Computed values

Q: What does DFT-r2SCAN give for PtSi(110) contact on Si0.5Ge0.5(111) with B at the Ge or Si site of the interface (1.25×10¹⁴ per cm²) (remark: an idealized interface; this method failed its lab check)?
A: The E(Ge site, bulk Si0.5Ge0.5) − E(main interface site) is 0.54 eV, the E(Si site, bulk Si0.5Ge0.5) − E(main interface site) is 0.54 eV, the energy change on moving the dopant from the main interface site to the Ge site in the sixth atomic layer on the Si0.5Ge0.5 side is 0.53 eV, the site energy for Ge-site substitution in the third atomic plane of Si0.5Ge0.5 (referenced to the main interfacial site) is 0.37 eV, the energy for Ge-site substitution in the second Si0.5Ge0.5 atomic layer with respect to the main interfacial site is 0.50 eV and the energy with respect to the main interfacial site when replacing silicon in the first atomic layer of Si0.5Ge0.5 is 0.43 eV.